Simulation summary

Calculations on a free-standing (101) film of 4 cation layers cut from polar orthorhombic (Pca21) Hf0.5Zr0.5O2 (polar axis c, Hf and Zr in alternate planes, bare) with r²SCAN+rVV10 (remark: not checked against measurements) yield a mean cation Bader charge in cation layer 1 (counted from the polarization's positive face) of 2.57 e, a mean cation Bader charge in cation layer 2 (counted from the polarization's positive face) of 2.65 e, a mean cation Bader charge in cation layer 3 (counted from the polarization's positive face) of 2.66 e and a mean cation Bader charge in cation layer 4 (counted from the polarization's positive face) of 2.58 e.

With ωB97M-V/C-PCM//B3LYP-D4 with no outer waters, we obtain for the reaction [Ca(H₂O)₉]²⁺ + C₂H₃O₂⁻ ⇌ [Ca(C₂H₃O₂)(H₂O)₆]⁺ + 3 H₂O in aqueous solution (ligand, in any protonation state: acetate) (remark: the same calculation in ωB97M-V/SMD missed its lab check) a log10 of the binding constant at 25 °C of 9.6.

With r²SCAN, we obtain for a Ga atom (neighbours O at 1.83, 1.84 and 1.85 Å; H at 1.62 Å; nearest metal Ga at 3.08 Å; 1.62 Å from the defect) at an O vacancy holding one H (charge -1; as H on metal; the missing O was bonded to 2 Ga and 1 Zn; nearest metals In at 1.8 Å, Zn at 2.1 Å, Ga at 2.7 Å, In at 3.0 Å and Ga at 3.1 Å) in amorphous phase of In-Ga-Zn-O with 1:1:2 cation stoichiometry (remark: such values missed their lab check; a learned potential made the glass; it may ionize in a larger cell; metals trap two of the electrons, and in HSE06 such forms are almost never as stable as charge +1) a quadrupole coupling C_Q of ⁷¹Ga of -13.4 MHz and a field-gradient asymmetry η of 0.53.

With transition-state theory on r²SCAN+rVV10, we obtain for the reaction [C4H7O2]* + MoCl5 → Cl* + [C4H7O2]MoCl4 at a full inhibitor layer of butanoic acid (bound by nPrCOOH + NH2* → C4H7O2* + NH3; 4.3 per nm²) on a-Si₃N₄ surface bearing 4.3 NH₂ groups and 4.3 NH groups per nm² (1.16 nm² supercell, gas pressure 10 Pa) (remark: not checked against measurements; a structure isn't fully relaxed; from a constrained structure, not a true saddle; its edge-sharing tetrahedra may be unusually reactive; its electronic state is in doubt; one patch of a glass that a learned potential made; other bonds change too; the final products' energy is unknown; the slab has a lower form; with estimated vibrations) a log10 of the net rate per site in s⁻¹, ignoring competing reactions (250 °C) of -37.6, a log10 of the net rate per site in s⁻¹, ignoring competing reactions (400 °C) of -29.6 and a log10 of the net rate per site in s⁻¹, ignoring competing reactions (550 °C) of -24.6.